Computed values

| formula | symmetry | method | electron DOS mass m_de [m_e] | N_C (300 K) [per cm³] | gap to the next-higher conduction band [eV] | hole eff. mass [m_e] | DOS effective mass m*_DOS (holes) [m_e] | effective density of states in the valence band at 300 K [per cm³] |
|---|---|---|---|---|---|---|---|---|
| K2SiS3 | C2/m | r²SCAN+rVV10 | 1.0 | 2.6e+19 | 0.97 | 3.1 | 2.8 | 1.2e+20 |